{"formula": "B19′ PdTi", "xc": "r²SCAN", "electronic density of states near the Fermi level (within about 0.2 eV) [states/eV per atom]": 0.986, "mean Fermi speed [10⁵ m/s]": 3.100}
{"formula": "AuSBr", "sg": "P-1, triclinic", "xc": "HSE06+D3(BJ)", "V/N [Å³ per atom]": 24.2}